Relaxed structures from a DFT study of Ru(C2H5)Cp(CO)2 adsorbed on Ru(10-11)

They can include metastable forms and reference structures, such as a clean host or a free molecule. Learned potentials proposed many of the starting structures, and made any amorphous part.

A slab (C9H10O2Ru97), relaxed in rev-vdW-DF2 with the first 48 atoms held:
118
Lattice="12.7002 0 0 -2.2867 12.4927 0 0 0 25" pbc="T T F"
Ru -0.196 1.928 6
Ru 6.154 1.928 6
Ru 1.54 4.01 6
Ru 7.89 4.01 6
Ru 3.275 6.092 6
Ru 9.625 6.092 6
Ru -1.339 8.174 6
Ru 5.011 8.174 6
Ru 0.396 10.256 6
Ru 6.746 10.256 6
Ru 2.132 12.338 6
Ru 8.482 12.338 6
Ru 2.401 1.528 6.343
Ru 8.751 1.528 6.343
Ru 4.136 3.61 6.343
Ru 10.486 3.61 6.343
Ru -0.478 5.692 6.343
Ru 5.872 5.692 6.343
Ru 1.257 7.774 6.343
Ru 7.607 7.774 6.343
Ru 2.993 9.856 6.343
Ru 9.343 9.856 6.343
Ru -1.622 11.938 6.343
Ru 4.728 11.938 6.343
Ru 4.419 1.61 8.058
Ru 10.769 1.61 8.058
Ru -0.196 3.692 8.058
Ru 6.154 3.692 8.058
Ru 1.54 5.774 8.058
Ru 7.89 5.774 8.058
Ru 3.275 7.856 8.058
Ru 9.625 7.856 8.058
Ru -1.339 9.939 8.058
Ru 5.011 9.939 8.058
Ru 0.396 12.021 8.058
Ru 6.746 12.021 8.058
Ru 0.665 1.21 8.401
Ru 7.015 1.21 8.401
Ru 2.401 3.292 8.401
Ru 8.751 3.292 8.401
Ru 4.136 5.374 8.401
Ru 10.486 5.374 8.401
Ru -0.478 7.456 8.401
Ru 5.872 7.456 8.401
Ru 1.257 9.539 8.401
Ru 7.607 9.539 8.401
Ru 2.993 11.621 8.401
Ru 9.343 11.621 8.401
Ru 2.67 1.299 10.147
Ru 9.031 1.293 10.129
Ru 4.41 3.378 10.146
Ru 10.768 3.378 10.149
Ru 1.541 7.551 10.149
Ru 9.624 9.63 10.147
Ru 5.001 11.722 10.106
Ru -0.203 5.464 10.154
Ru 6.156 5.451 10.152
Ru 7.873 7.524 10.156
Ru 3.278 9.62 10.172
Ru -1.354 11.715 10.162
Ru 7.612 11.316 10.449
Ru 5.276 0.872 10.492
Ru 11.623 0.898 10.491
Ru 0.661 2.983 10.478
Ru 7.006 2.978 10.464
Ru 2.39 5.06 10.477
Ru 8.738 5.066 10.476
Ru 4.158 7.121 10.474
Ru 10.469 7.158 10.465
Ru -0.494 9.229 10.475
Ru 5.869 9.211 10.495
Ru 1.266 11.304 10.492
Ru 0.966 0.973 12.147
Ru 7.333 0.992 12.126
Ru 2.7 3.043 12.14
Ru 9.078 3.023 12.129
Ru 4.396 5.104 12.124
Ru 10.788 5.13 12.13
Ru -0.174 7.201 12.136
Ru 1.527 9.276 12.141
Ru 7.925 9.324 12.181
Ru 3.242 11.405 12.223
Ru 9.65 11.389 12.18
Ru 6.148 7.159 12.315
Ru 3.512 0.604 12.418
Ru 5.267 2.657 12.412
Ru 11.643 2.694 12.428
Ru 7.012 4.672 12.44
Ru 0.659 4.752 12.429
Ru 2.392 6.833 12.416
Ru 10.534 8.919 12.424
Ru -0.478 10.994 12.421
Ru 5.876 11.051 12.444
Ru 9.889 0.63 12.507
Ru 8.811 6.853 12.491
Ru 4.127 8.857 12.499
C 7.516 10.655 13.64
C 4.41 10.285 13.956
O 8.321 11.628 13.991
C 6.978 6.126 14.162
Ru 6.177 9.283 14.313
H 7.014 4.987 14.356
O 3.579 11.101 14.405
C 8.183 6.902 14.552
C 5.833 6.78 14.818
H 4.837 6.341 14.861
H 9.093 6.364 14.873
C 7.702 7.974 15.445
H 6.207 11.563 15.737
C 6.327 7.722 15.78
H 8.384 8.556 16.064
C 6.167 10.534 16.12
H 7.135 10.323 16.599
H 5.813 7.985 16.699
H 4.048 10.628 16.656
C 5.021 10.406 17.111
H 4.952 9.418 17.591
H 5.168 11.133 17.93

A slab (C9H10O2Ru97), relaxed in rev-vdW-DF2 with the first 48 atoms held:
118
Lattice="12.7002 0 0 -2.2867 12.4927 0 0 0 25" pbc="T T F"
Ru -0.196 1.928 6
Ru 6.154 1.928 6
Ru 1.54 4.01 6
Ru 7.89 4.01 6
Ru 3.275 6.092 6
Ru 9.625 6.092 6
Ru -1.339 8.174 6
Ru 5.011 8.174 6
Ru 0.396 10.256 6
Ru 6.746 10.256 6
Ru 2.132 12.338 6
Ru 8.482 12.338 6
Ru 2.401 1.528 6.343
Ru 8.751 1.528 6.343
Ru 4.136 3.61 6.343
Ru 10.486 3.61 6.343
Ru -0.478 5.692 6.343
Ru 5.872 5.692 6.343
Ru 1.257 7.774 6.343
Ru 7.607 7.774 6.343
Ru 2.993 9.856 6.343
Ru 9.343 9.856 6.343
Ru -1.622 11.938 6.343
Ru 4.728 11.938 6.343
Ru 4.419 1.61 8.058
Ru 10.769 1.61 8.058
Ru -0.196 3.692 8.058
Ru 6.154 3.692 8.058
Ru 1.54 5.774 8.058
Ru 7.89 5.774 8.058
Ru 3.275 7.856 8.058
Ru 9.625 7.856 8.058
Ru -1.339 9.939 8.058
Ru 5.011 9.939 8.058
Ru 0.396 12.021 8.058
Ru 6.746 12.021 8.058
Ru 0.665 1.21 8.401
Ru 7.015 1.21 8.401
Ru 2.401 3.292 8.401
Ru 8.751 3.292 8.401
Ru 4.136 5.374 8.401
Ru 10.486 5.374 8.401
Ru -0.478 7.456 8.401
Ru 5.872 7.456 8.401
Ru 1.257 9.539 8.401
Ru 7.607 9.539 8.401
Ru 2.993 11.621 8.401
Ru 9.343 11.621 8.401
Ru 2.683 1.286 10.149
Ru 10.763 3.384 10.147
Ru -0.212 5.46 10.144
Ru 1.534 7.552 10.144
Ru 9.618 9.633 10.108
Ru -1.344 11.704 10.129
Ru 5.002 11.711 10.148
Ru 9.024 1.297 10.154
Ru 4.418 3.381 10.153
Ru 6.151 5.465 10.154
Ru 7.89 7.545 10.173
Ru 3.249 9.635 10.157
Ru 5.281 0.903 10.482
Ru 11.625 0.909 10.475
Ru 0.657 2.984 10.478
Ru 7.011 2.991 10.496
Ru 2.376 5.067 10.479
Ru 8.753 5.069 10.501
Ru 4.122 7.136 10.469
Ru 10.479 7.144 10.493
Ru -0.491 9.229 10.479
Ru 5.85 9.223 10.466
Ru 1.244 11.304 10.495
Ru 7.603 11.306 10.469
Ru 0.991 0.94 12.134
Ru 7.331 0.95 12.146
Ru 2.735 3.013 12.129
Ru 9.062 3.022 12.139
Ru 4.43 5.114 12.133
Ru 6.105 7.226 12.129
Ru 7.886 9.325 12.124
Ru 3.307 11.384 12.145
Ru 9.646 11.369 12.125
Ru 10.826 5.12 12.216
Ru -0.151 7.199 12.243
Ru 1.566 9.303 12.192
Ru 3.555 0.589 12.433
Ru 9.89 0.57 12.425
Ru 11.621 2.602 12.412
Ru 5.278 2.661 12.429
Ru 2.463 6.838 12.421
Ru 4.131 8.919 12.419
Ru 5.861 10.991 12.428
Ru 0.757 4.658 12.467
Ru 7.004 4.716 12.473
Ru 10.449 8.925 12.457
Ru -0.488 11.041 12.51
Ru 8.711 6.835 12.557
C -0.676 8.646 13.633
C -0.559 5.567 13.942
O 0.194 9.557 13.992
C 8.047 5.78 14.33
Ru 10.864 7.016 14.305
H 7.123 5.11 14.424
C 7.884 7.227 14.539
H 6.899 7.715 14.548
O 0.237 4.839 14.569
C 9.223 5.4 15.139
H 9.574 4.375 15.252
C 8.935 7.654 15.477
H 0.517 7.452 15.578
H 8.957 8.635 15.948
C 9.58 6.48 15.99
C -0.48 7.325 16.02
H -0.853 9.455 16.324
H -0.469 6.382 16.584
H 10.145 6.396 16.912
C -0.835 8.514 16.893
H 10.895 8.406 17.402
H -0.076 8.634 17.688
